DFT results

formula  space group  system  method  remark  result  observed
ordered Mg0.4Hg0.6S0.8Se0.2  Imm2, orthorhombic  -  DFT-r2SCAN  -  cell volume per atom 25.3 Å³/atom  -
Tl2SrZn2S4  C2/m, monoclinic  -  DFT-PBEsol  -  electron effective mass m* 0.25 m_0  -
Zr2HfWN4  C2/m, monoclinic  -  OFR2  -  density of electronic states g(E) within roughly 0.2 eV on either side of the Fermi level 0.205 states/eV per atom  -
CuNi2AuIn2  Cmmm, orthorhombic  -  PET-OMat-S (machine-learned potential)  without LO-TO splitting  highest optical phonon frequency at Γ 242 cm^-1  -
InPbSb  P63mc, hexagonal  -3% biaxial strain in the (0001) plane  DFT-PBEsol  -  cell volume per atom 29.5 Å³/atom  -
Cs2ThI6  Fm-3m, cubic  -  DFT-r2SCAN  -  formation energy per atom -1.82 eV atom⁻¹  -
LiCa2AgCl6  R3, rhombohedral  at 0.5 GPa  PET-OMat-S (machine-learned potential)  -  cell volume per atom 24.8 Å³/atom  -
RuCu5Al4  P3m1  -  SevenNet-l3i5 (machine-learned potential)  -  lowest zone-center optical phonon frequency (negative if imaginary) 34.60 cm^-1  -
ordered Mg0.25Cd0.75S0.5Se0.5  Fmm2, orthorhombic  -  DFT-r2SCAN  -  hole effective mass mh* harmonically averaged over directions 0.412 m_0  -
AgGaP2Se6  P-31c, trigonal  +1% biaxial strain in the (0001) plane  rev-vdW-DF2  doubtful: the gap is so narrow that the bands may be inverted  hole effective mass mh* harmonically averaged over directions 1.041 m_0  -
CaFeCoC2  I-4m2, tetragonal  -  PET-OMat-S (machine-learned potential)  -  cell volume per atom 11.7 Å³/atom  -
TaRhCo4  F-43m, cubic  -  DFT-PBEsol  -  formation energy per atom -0.19 eV atom⁻¹  -
CuNbO3  C2/m, monoclinic  -  DFT (LDA)  -  computed band gap 1.12 eV  band gap = 2.0 eV (monoclinic)
Zr2Ti5C3N4  R3m, rhombohedral  +2.4% biaxial strain in the (0001) plane, other dimensions held  DFT-r2SCAN  -  density of electronic states g(E) within roughly 0.4 eV on either side of the Fermi level 0.328 states/eV per atom; E(ε) − E(0) 22.39 meV atom⁻¹; mean biaxial stress (tension positive) 13.72 GPa  -
C8H7BrO2  P-1, triclinic  at 4 GPa  PET-OMat-S+D3(BJ) (machine-learned potential)  -  lowest zone-center optical phonon frequency (negative if imaginary) 73.19 cm^-1  -
L12 FePd3  -  no spin  DFT-r2SCAN  -  density of electronic states g(E) within roughly 0.4 eV on either side of the Fermi level 2.070 states/eV per atom; energy difference E − E(FM start) 2331 meV per Fe atom  -
PbSrPBr  R3m  -  DFT-PBEsol  -  computed smallest valence-to-conduction band gap at the same k-point 1.402 eV  -
RbKP6  P4/mcc  -  DFT (LDA)  doubtful: it includes the strain energy of another functional's geometry  formation energy per atom 0.20 eV atom⁻¹  -
ordered Ba0.25Ca0.75MgSbH  I4mm, tetragonal  -  mBJ  -  computed smallest valence-to-conduction band gap at the same k-point 1.011 eV  -
B2Al5As4Bi3  R3m, rhombohedral  at 2 GPa  DFT-PBEsol  -  computed band gap 0.00 eV  -
AgAu2Pb  Cmc21, orthorhombic  -  DFT-PBEsol  -  length of lattice vector a 3.316 Å; b 10.90 Å; c-axis lattice parameter 8.851 Å; density 14.72 g/cc; average distance from each atom to its closest neighbor 2.833 Å; shortest bond length from Ag to its first coordination sphere 2.813 Å  -
ordered SnW0.5Mo0.5S4  P3m1, trigonal  -0.5% uniaxial strain along [1-100]  r2SCAN0  doubtful: the step to a band edge, which was taken from another method's bands, may not hold here  computed smallest valence-to-conduction band gap at the same k-point 2.308 eV  -
CrNi2Al  P42/mmc, tetragonal  -  DFT-r2SCAN  -  formation energy per atom -0.28 eV atom⁻¹  -
Ca2IrGaO6  C2/m, monoclinic  -  OFR2  -  net spin moment 0.19 μB per atom  -